| formula | symmetry | system | theory | remark | result |
|---|---|---|---|---|---|
| carbon tetraiodide | #121 | - | r²SCAN+D3(BJ) | - | median photon energy of the optical transitions 5.816 eV |
| Xe | Im-3m | at 1.5 GPa | rVV10 | - | median photon energy of the optical transitions 9.396 eV |
| CdHg₃Zn₃Se₇ | #160 | - | mTASK | - | median photon energy of the optical transitions 5.405 eV |
| bismuth oxysulfide | #58 | - | DD-r²SCANH | - | median photon energy of the optical transitions 4.951 eV |
| HfSn₃O₈ | #89 | - | r2SCAN | - | median photon energy of the optical transitions 8.920 eV |
| zinc oxide | #216 | shear strain of +3.38% between the [110] and [001] directions | PBEsol | doubtful | median photon energy of the optical transitions 4.790 eV |
| SrCrO4 | Pnma | - | HSE06 | - | median photon energy of the optical transitions 7.635 eV |
| In₅GaP₃Sb₃ | #25 | - | LAK | - | median photon energy of the optical transitions 4.026 eV |
| Cd₄Hf₃SnO₁₂ | #2 | - | r2SCAN | - | median photon energy of the optical transitions 8.493 eV |
| NaCdF₃ | #161 | +2% uniaxial strain parallel to [112̄0] | TASK | - | median photon energy of the optical transitions 16.48 eV |
| YAlO₂S | #99 | biaxial ε∥ = -2.4%, (001) plane | r2SCAN | - | median photon energy of the optical transitions 8.516 eV; strain-induced change in total energy 18.46 meV atom⁻¹; direction-averaged in-plane stress σip (positive for tension) -8.616 GPa |
| Mg₄SSe₂Te | #40 | - | DD-r²SCANH | - | median photon energy of the optical transitions 7.694 eV |
| CaSnC₂O₆ | #148 | - | TM | - | median photon energy of the optical transitions 7.209 eV |
| GaAlO₃ | #36 | - | rev-vdW-DF2 | - | median photon energy of the optical transitions 10.27 eV |
| silver orthophosphate | #218 | -1.6% uniaxial strain parallel to [001] | r2SCAN | - | median photon energy of the optical transitions 8.305 eV; strain-induced change in total energy 0.762 meV atom⁻¹; longitudinal stress in uniaxial tension (+) or compression (−) -1.018 GPa |
| anatase (titanium dioxide) | - | under uniaxial strain of -1.5% in the [100] direction, other dimensions fixed | HSE06+BSE | - | median photon energy of the optical transitions 5.971 eV |
| Zn₂Pb₂SSe₂Te | #38 | - | PBEsol | - | median photon energy of the optical transitions 3.329 eV |
| Pb4CdSeTe4 | I4/mmm | - | B3LYP | - | median photon energy of the optical transitions 3.053 eV |
| 2H-tungsten ditelluride | #194 | - | HSE06 | - | median photon energy of the optical transitions 4.123 eV |
| SrTaNO₂ | #26 | +1% uniaxial strain parallel to [010] | r2SCAN | - | median photon energy of the optical transitions 6.462 eV; strain-induced change in total energy 0.907 meV atom⁻¹; longitudinal stress in uniaxial tension (+) or compression (−) 2.290 GPa |
| Fr₂TeCl₆ | #225 | (110) plane strained biaxially by +2.4%, remaining dimensions unchanged | r2SCAN | - | median photon energy of the optical transitions 7.210 eV; strain-induced change in total energy 2.032 meV atom⁻¹; direction-averaged in-plane stress σip (positive for tension) 0.542 GPa |
| SrCuSF | #129 | -3.6% uniaxial strain parallel to [001] | MGGAC | - | median photon energy of the optical transitions 7.329 eV |
| Fr₂PtF₆ | #225 | - | r2SCAN | - | median photon energy of the optical transitions 12.39 eV |
| LiYO₂ | #129 | cell parameters taken from LiBiO₂ | rev-vdW-DF2 | - | median photon energy of the optical transitions 7.696 eV |
| Sr₂HfPtO₆ | #225 | under 10 GPa pressure | r2SCAN | - | median photon energy of the optical transitions 7.909 eV |
| Kr | Fm-3m | at 6 GPa | r2SCAN | - | median photon energy of the optical transitions 13.37 eV |
| Fr₃KBrCl₃ | #38 | - | HSE06+BSE | - | median photon energy of the optical transitions 8.364 eV |
| BaSrP₂O₆ | #8 | - | PBEsol | - | median photon energy of the optical transitions 5.997 eV |
| CaAsO3 | R-3 | - | HLE17 | - | median photon energy of the optical transitions 6.285 eV |
| K₂Ag₂TiSe₄ | #21 | - | PBEsol | - | median photon energy of the optical transitions 4.195 eV |
| cyclohexasulfur (sulfur) | - | - | r²SCAN+D3(BJ) | - | median photon energy of the optical transitions 5.992 eV |
| lead orthogermanate | #139 | - | LDA | - | median photon energy of the optical transitions 5.542 eV |